Calculated properties

According to PBE, SrFe2ZrO6 (R32, #155) (remark: doubtful) has a hole mass (harmonic mean over directions) of 1.547 m_e.
According to WC, Ba2ScNbO6 (Pmm2, #25) (remark: doubtful) has a hole mass (harmonic mean over directions) of 1.605 m_e.
According to GFN1-xTB (tight binding), ordered AgCl0.6I0.4 (Immm, #71) (ε_biax = +1% in the (001) plane) (remark: doubtful) has a hole mass (harmonic mean over directions) of 0.639 m_e.
At the r2SCAN level, scheelite SrWO4 (ε_biax = -1.5% in the (001) plane) shows a hole mass (harmonic mean over directions) of 2.391 m_e, an energy relative to the unstrained cell of 3.581 meV/atom and a mean in-plane stress, positive in tension of -2.430 GPa.
At the LDA level, ordered MoSe0.75Te1.25 (Pm, #6) (ε_biax = -2% in the (001) plane) (remark: doubtful) shows a hole mass (harmonic mean over directions) of 1.603 m_e.
According to r2SCAN, ThO2 (Fm-3m) (-2% biaxial strain in the (001) plane) (remark: doubtful) has a hole mass (harmonic mean over directions) of 1.207 m_e.
At the PBE level, H-LaBO3 (P21/m) (+2% uniaxial strain along [001]) shows a hole mass (harmonic mean over directions) of 1.442 m_e, an energy relative to the unstrained cell of 1.046 meV/atom and a uniaxial stress, positive in tension of 1.451 GPa.
At the PBE+D3(BJ) level, MgGeO3 (P4mm, #99) (at 1 GPa) (remark: doubtful) shows a hole mass (harmonic mean over directions) of 1.171 m_e.